trigonal In4Cu3Ni5 (P3m1) by PET-OMat-S (machine-learned potential) => atomic volume 14.3 Å³ per atom
tetragonal VYNO (P4/mmm) by PET-OMat-S (machine-learned potential) => modulus of rigidity (Hill average) 95.32 GPa, VRH Young's modulus 239.1 GPa, max. Γ phonon freq. (computed cell) 514.4 1/cm, isotropic Poisson ratio (VRH) 0.254, aggregate compressional wave velocity VP 7.273 km/s, transverse elastic wave velocity in the polycrystal 4.175 km/s
orthorhombic InHg2AgSe2S2 (Fmm2) by DFT-r2SCAN (remark: doubtful: the gap is so narrow that the bands may be crossed or inverted) => computed electronic band gap 0.11 eV
orthorhombic AgLiF2 (Pmma) by DFT-PBEsol (remark: doubtful: it relaxed to a cell whose proportions differ from the given one's by over 8%; without LO-TO splitting) => highest optical phonon frequency at Γ 403 1/cm
tetragonal Ni3IrZr2Si4 (P-4m2) by DFT-PBEsol => computed electronic band gap 0.00 eV
HfZr2Mn3 (P-3m1), spins ferromagnetic by DFT (LDA) (remark: doubtful: the average over energy may be far from the value at the Fermi level itself, and can even change the other way) => N(E) within ~0.4 eV of EF 1.482 states/eV per atom
orthorhombic ordered ZnS0.25Se0.5Te0.25 (Pmm2) by Stillinger-Weber (force field) => softest optical mode frequency at q = 0 (negative if unstable) 80.50 1/cm
orthorhombic Zn2SrO3 (Immm) by DFT-r2SCAN => CBM effective mass 0.30 mₑ
Hf3PdO (Cmcm) by DFT-PBEsol => softest optical mode frequency at q = 0 (negative if unstable) 61.72 1/cm
cubic NbBaF6 (Fm-3m) by DFT-PBEsol => atomic volume 23.3 Å³ per atom
tetragonal Ir3NbV2 (P4/mmm) by RPA@PBEsol (remark: doubtful: it includes the strain energy of another functional's geometry) => ΔHf -0.55 eV atom⁻¹
monoclinic Al4GaBP6 (Cm), ε_[010] = +3%, uniaxial by r2SCAN50 => computed electronic band gap 3.88 eV
orthorhombic MgHg2O3 (Cmc21) by DFT-PBEsol => theoretical density 8.497 g/cm³, mean distance to the closest neighbouring atom 2.058 angstrom, a-axis lattice constant 10.63 angstrom, cell parameter along the b axis 6.219 angstrom, c 5.597 angstrom, ⟨dNN⟩ (Mg site, 4-fold coordination) 1.970 angstrom
Ba2MnSe4 (I4/mmm) by BEEF-vdW (remark: not the ground state) => N(E) within ~0.4 eV of EF 0.709 states/eV per atom, largest atomic spin magnetic moment 3.165 μB
tetragonal AuPt4CrP (P4/mmm) by DFT-PBEsol => B0 225 GPa
trigonal SiSe2 (P-3m1), biaxial ε∥ = +1.5%, (0001) plane by r2SCAN+rVV10 => CBM effective mass 0.32 mₑ